First-principles data

DFT-LDA run on CuGa2PdSr [#119] finished: formation energy = -0.5 eV per atom
v2-sregTM run on LiIrS2 [P63/mmc] finished: mean electron effective mass = 0.44 electron masses